First-principles data

cubic Ag3LiI4 (space group No. 215) was studied in HSE06, on r2SCAN+rVV10's cells, where its rate of change of the HSE06 band gap with pressure equals 25.9 meV per GPa.

Within HSE06, on r2SCAN's cells, cubic InScCs2F6 (space group No. 225) is found to have a rate of change of the HSE06 band gap with pressure of -94.6 meV per GPa and a V(dE_g/dV) from HSE06 of 3.59 eV.

Within HSE06, on r2SCAN+rVV10's cells, Cu2ZnCl4 (space group I-4) is found to have a rate of change of the HSE06 band gap with pressure of 37.3 meV per GPa.

Within HSE06, on r2SCAN's cells, rhombohedral ZnYPO (space group No. 166) is found to have a rate of change of the HSE06 band gap with pressure of 13.5 meV per GPa.